First-principles data

* monoclinic HfO$_{2}$, Mg–H defect pair (Mg$_{Hf}$–H$_{i}$): hybrid DFT (HSE06) (-1/-3) charge transition level above the VBM 4.72 eV, (-1/-3) charge transition level below the CBM 0.97 eV